DFT results

crystal	symmetry	system	experiment	theory	remark	result
barite (BaSO₄)	-	(1 0 0) surface plane, 13.3 Å slab	-	HSE06	doubtful	electron affinity 0.56 eV
tetragonal Hf₂PdAu₃	P4mm	Zr substitutional on Hf (Zr_Hf) (next to 9 Au and 1 Pd), 1 out of 8	-	r2SCAN	-	substitution energy -0.04 eV
(0 1 0)-oriented orthorhombic Ni₅Al surface	Pmmn	11.1 Å slab	-	r2SCAN	-	mean distance to the nearest neighbour 2.424 Å; distance between the film's outermost nuclei 9.782 Å; shortest distance between two atoms 2.384 Å
monoclinic W₃MoS₇Se	Pm	-	-	r2SCAN	-	computed widest gap near the Fermi level 0.973 eV; computed gap between filled and empty levels 0.973 eV
trigonal CdHg₂ZnS₄	P3m1	Ga substitutional on Cd (Ga_Cd), 1 out of 4	-	r2SCAN	-	substitution energy 0.64 eV
tetragonal Ba₂AgZn₄Al₃	P-4m2	neutral interstitial Ag (Agᵢ), supercell size: 40 atoms	-	PBEsol	-	density of states within about 0.4 eV of the Fermi level 0.485 states/eV per atom
tetragonal Sc₂GeSe	P4/mmm	-	-	SevenNet-0 (machine-learned potential)	-	bulk modulus 79 GPa
LaIrAs2	R-3m	-	-	PBEsol	doubtful	density of states within about 0.2 eV of the Fermi level 0.069 states/eV per atom
orthorhombic Ba₂Rh₅Ge₄	Fmmm	neutral Rh vacancy defect (Vac_Rh) (site 1 of 3), 33-atom supercell, referenced to the pure elements	-	PET-OMat-S (machine-learned potential)	-	formation energy 1.60 eV
corundum-type V2O3	R-3c	-	ordered moment 1.2 μB (for V)	vdW-DF-cx	-	density of states within about 0.2 eV of the Fermi level 0.725 states/eV per atom; spin polarisation near the Fermi level 53.82 %; largest spin moment on one atom 1.187 μB
monoclinic Mn₃Fe₉Co₂Ni	Cm	-	-	HSEsol	-	computed band gap 0.00 eV
trigonal Ti₃W₃Al₂C₄	P3m1	Mo substitutional on Ti (Mo_Ti) (site 3 of 3), Mo doping level: 11.1%	-	HSE06	-	density of states within about 0.4 eV of the Fermi level 0.341 states/eV per atom
monoclinic Ba₂EuCu₆Al₃	C2/m	-	-	r2SCAN	-	volume 22.0 Å³ per atom
(11-20)-oriented rhombohedral RuIr₃ surface	R-3m	12.1 Å slab	-	rMS-RPBEl	-	work function 4.62 eV
La2CuO4	Cmce	Cd substituting for La, 1 in 8	-	LDA	doubtful: it includes the strain energy of another functional's geometry	substitution energy 6.52 eV
monoclinic Hf₄Zr₂CN₅	C2/m	As substitutional on N (As_N) (site 2 of 3), 1 out of 15	-	TM	-	density of states within about 0.4 eV of the Fermi level 0.289 states/eV per atom